We ran RPBE ΔSCF on r2SCAN+rVV10 geometries on a surface Ti atom (bonded to 9 Ti, and to O of the adsorbate; 0.1 Å above the adsorbate-free surface's top heavy atom; one of 2 alike) beside reacted MeOH (split into CH3O (on Ti) and H (on Ti)) on bare Ti(0001) (coverage 0.84 per nm²) (remark: its lab check passed, but had no case like this; other products may be lower) and found that its Ti 2p3/2 core-level binding energy relative to E_F (calibrated against one experimental peak) is 453.80 eV and its Ti 2p3/2 core-level shift with respect to the substrate line is 0.06 eV. When a surface Ti atom (bonded to 4 O and Cl, and to F of the adsorbate; 2.6 Å below the adsorbate-free surface's top heavy atom) beside reacted F2 (split into 2 × F (on Ti)) on chlorinated rutile TiO2(110), with 2.6 terminal Cl and 2.6 bridging Cl per nm² (coverage 0.87 per nm²) is calculated with PBEsol ΔSCF on r2SCAN+rVV10 geometries (remark: its lab check passed, but had no case like this; its calibration, in a metal, may not carry over; other products may be lower; less sure, as electrons probably drifted into a level that the hole pulls down; less sure for a transition metal in a compound), the Ti 2p3/2 binding energy (referenced to the vacuum level of the adsorbate-free surface, calibrated to one measured line) is 463.78 eV. When a Ti atom (in Cl2Ti; bonded to 2 Cl, and to 3 Ta of the surface) of the adsorbed product of the step TiCl3* → TiCl2* + Cl* (earlier: TiCl4 dissociates at its bond to Cl) on clean Ta(110) surface (coverage 0.81 per nm²) is calculated with RPBE ΔSCF on r2SCAN+rVV10 geometries (remark: its lab check passed, but had no case like this; may be in another magnetic state; its calibration, in a metal, may not carry over; the product may have lower forms; less sure for a transition metal in a compound), the Ti 2p3/2 core-level binding energy relative to E_F (calibrated against one experimental peak) is 453.35 eV. When a surface Ti atom (bonded to H and 5 N; 0.1 Å below the adsorbate-free surface's top heavy atom) beside intact adsorbed AlHMe2 on bare TiN (100) substrate (coverage 0.86 per nm²) is calculated with RPBE ΔSCF on r2SCAN+rVV10 geometries (remark: its lab check passed, but had no case like this; its calibration, in a metal, may not carry over), the Ti 2p3/2 core-level binding energy relative to E_F (calibrated against one experimental peak) is 454.74 eV.